First-principles data

formula & system & theory & remark & quadrupole coupling C_Q of ¹¹⁵In [MHz] \\
\hline
amorphous InGaZnO$_{4}$ with a low mass density of 5.24 g cm⁻³ & In atom (bonded to 6 O at 2.08 to 2.54 Å), sample 5, generated by quenching, no defect introduced & LAK on r²SCAN geometries & such values missed their lab check, which had only other elements; a learned potential made the glass & 157 \\